formula, symmetry, case, functional, remark, formation energy [eV per atom]
ZrZn3, "P63/mmc, no. 194", -, DFT (r2SCAN), -, -0.3
NiAgCuAl4, "Pm, no. 6", -, DFT (LDA), doubtful: it includes the strain energy of another functional's geometry, -0.2
AlB7N4P4, "Cm, no. 8", "two-dimensional (2D) nanosheet, 1 layer", r2SCAN+D4, doubtful: it includes the strain energy of another functional's geometry, -0.4
PtTa2S6, "C2/m, no. 12", -, r2SCAN+D3(BJ), -, -1.1